Formula	Symmetry	Case	Functional	Remark	Result	measured
cubic Al1 Nb6 Ta1	#200	-	r²SCAN with the coupling to phonons	-	Sommerfeld coefficient γ in r2SCAN 23.14 mJ/(mol K²)	-
orthorhombic Cr1 Mg1 S4 Sc1	#74	-	time-dependent r²SCAN	-	main peak of electron energy loss by TDDFT 20.0 eV	-
Ag7CuI8	F-43m	element: Ag	r²SCAN+rVV10	-	lowest frequency by r2SCAN with dispersion forces among the optical phonons at the zone's centre and the waves that double the cell 11 cm⁻¹	-
tetragonal Hg2 Mg1	#139	-	r2SCAN	-	formation energy -0.13 eV/atom	formation enthalpy = -60.5 kJ/mol (298 K, Knudsen effusion mass spectrometry)
spinel MgGa2O4	#227	temperature: 300	r2SCAN	-	lattice thermal conductivity along c at 300 K by the Boltzmann equation in r2SCAN 22.40 W/(m K); ratio of the lattice thermal conductivity to the linear expansion at 300 K in r2SCAN 3.37 MW/m	thermal conductivity = 16.26 W/(m K) (spinel, single crystal, 298 K)
half-Heusler TaPtGa	-	-	r2SCAN	-	bulk modulus 194 GPa	-
monoclinic Ag5 Cr1 Ga5 Mn4 Te15	#8	-	HSE06	-	volume 31.4 Å³/atom	-
monoclinic Bi1 O12 Tb1 V2 W2	#4	-	Boltzmann equation in r²SCAN+U	without scattering by spins	ratio of the best direction's lattice thermal conductivity to the worst's at 300 K by the Boltzmann equation in r2SCAN+U 1.35; lattice thermal conductivity in its worst direction at 300 K by the Boltzmann equation in r2SCAN+U 2.02 W/(m K); mean lattice thermal conductivity in r2SCAN+U at 300 K 2.41 W/(m K)	-